DFT results

P42/nmc ZrO₂ containing 3.12 cation% Sr, compensating O vacancies on 1.56% and further uncompensated O vacancies on 3.12% of the O sites (stress-free, one quasi-random Zr31SrO61 cell) was studied in r2SCAN+rVV10, where its CN_eff(Sr) equals 6.9, its mean bond length at Sr sites equals 2.448 Å, its CN_eff(Zr) equals 6.4, its mean bond length at Zr sites equals 2.152 Å, its CN_eff(O) equals 3.3 and its mean bond length at O sites equals 2.155 Å.